Calculated properties

Calculations on ZrTiN2O (space group Cc) (-3% biaxial strain in the (001) plane) with r2SCAN yield an average electron effective mass of 1.13 m_0.
Calculations on Si3CGe2 (space group I-4m2) with PBEsol yield a volume per atom of 17.1 A^3/atom.